crystal & system & theory & remark & l = 0 component of the spin population in the atom's PAW augmentation sphere [electrons] & spin-up minus spin-down p occupancy of the atom's PAW sphere [electrons] & net spin of d character in the atom's projector augmented-wave sphere [electrons] \\
\hline
amorphous-phase InGaZnO$_4$ & Ga atom (neighbours O at 1.84, 1.84 and 1.86 Å; nearest metal Zn at 2.80 Å; 1.63 Å from the defect) with the most spin in its sphere at an O vacancy (charge +1; the missing O was bonded to 2 Ga and 2 Zn; nearest metals Ga at 1.6 Å, Zn at 1.9 Å, Zn at 2.4 Å, Ga at 2.4 Å and Zn at 3.5 Å) & DFT-r2SCAN & a learned potential made the glass; this form is never the stable one in HSE06 & 0.058 & 0.088 & 0.012 \\